First-principles data

DD-r²SCAN gives strontium incorporated on the zirconium sublattice in baddeleyite (ZrO2) (total magnetization (μB): 1 for q = +1, 0 for q = 0) (remark: the same atoms are lower as another defect; such barriers missed their lab check, and real ones can be far lower) a classical capture barrier from the configuration-coordinate curves (electron capture at charge +1) of 2.29 eV.
DD-r²SCAN gives a pair made of the hydrogen interstitial and calcium incorporated on the hafnium sublattice in baddeleyite-type HfO2 (total magnetization (μB): 1 for q = 0, 0 for q = -1) (remark: one charge is never the lowest (negative U); such barriers missed their lab check, and real ones can be far lower) a classical capture barrier from the configuration-coordinate curves (electron capture at charge 0) of 2.16 eV.
r²SCAN gives a pair made of a vacant nitrogen site and germanium incorporated on the aluminum sublattice in AlN (spin-polarized, total moment 1 μB at charge state -1 and 0 μB at charge state -2, not the lowest-energy structure but a metastable one at charge state -2) (remark: one charge is never the lowest (negative U); a lower electronic state was found; such barriers missed their lab check, and real ones can be far lower) a classical capture barrier from the configuration-coordinate curves (electron capture at charge -1) of 0.14 eV and a Marcus capture barrier (electron capture at charge -1) of 0.11 eV.
r²SCAN predicts that vanadium (V, which isn't a vacancy) on La's site in hexagonal La2O3 in P-3m1 (net spin 3 μB at charge -1 and 4 μB at charge -2, in a metastable form at charge -1) (remark: it has rearranged away from the named sites; the host also self-traps holes; from an extrapolated curve; such barriers missed their lab check, and real ones can be far lower) has a classical capture barrier from the configuration-coordinate curves (hole capture at charge -2) of 2.03 eV and a Marcus capture barrier (hole capture at charge -2) of 2.12 eV.
DD-r²SCAN gives a pair made of indium incorporated on the gallium sublattice and iron incorporated on the gallium sublattice in GaN (spin-polarized, total moment 5 μB at charge state 0 and 4 μB at charge state -1, not the lowest-energy structure but a metastable one at charge state -1) (remark: such barriers missed their lab check, and real ones can be far lower) a classical capture barrier from the configuration-coordinate curves (electron capture at charge 0) of 0.00 eV and a Marcus capture barrier (electron capture at charge 0) of 0.00 eV.
HISS predicts that substitutional cadmium in Si (total magnetization (μB): 1 for q = -1, 0 for q = -2) (remark: such barriers missed their lab check, and real ones can be far lower) has a classical capture barrier from the configuration-coordinate curves (electron capture at charge -1) of 0.08 eV, a Marcus capture barrier (electron capture at charge -1) of 0.10 eV and a Marcus capture barrier (hole capture at charge -2) of 1.06 eV.
HISS predicts that Mg on Hf's site next to a vacancy of O in HfZrO4 in Pc (on the O site with 2 Hf + 1 Zr neighbours at a mean 2.11 Å, net spin 1 μB at charge -1 and 0 μB at charge -2, in a metastable form at charge -2) (remark: such barriers missed their lab check, and real ones can be far lower) has a classical capture barrier from the configuration-coordinate curves (electron capture at charge -1) of 0.00 eV and a Marcus capture barrier (electron capture at charge -1) of 0.00 eV.
DD-r²SCAN predicts that a pair made of a vacant oxygen site and sodium incorporated on the zinc sublattice in ZnO (total magnetization (μB): 0 for q = +1, 1 for q = 0) (remark: one charge is never the lowest (negative U); such barriers missed their lab check, and real ones can be far lower) has a classical capture barrier from the configuration-coordinate curves (hole capture at charge 0) of 0.54 eV.